{"compound": "SnBiSe3", "space_group": "P21/m", "method": "PET-OMat-S (machine-learned potential)", "volume [A^3/atom]": 30.1}
{"compound": "MnFe7", "space_group": "I4/mmm", "method": "PBEsol", "volume [A^3/atom]": 10.8}